DFT results

[r2SCAN] GeIrTe (space group P2_1/c), at 600 kelvin: lattice thermal conductivity κ_L in the a direction = 8.5 W/mK, lattice thermal conductivity along the b axis = 9.8 W/mK, lattice part of the thermal conductivity along c = 9.4 W/mK
[r2SCAN] SrZrSi2O7 (space group C2), at 300 K: κ_lat = 3.7 W/mK, lattice contribution to thermal conductivity in the isotopically pure limit = 3.7 W/mK, lattice thermal conductivity including grain-boundary scattering (100 nm grains) = 2.9 W/mK, thermal diffusivity due to phonons = 1.7 mm²/s, volumetric heat capacity at constant volume = 2.19 MJ/(m³ K), heat-capacity-weighted anharmonic phonon linewidth as a percentage of frequency = 2.1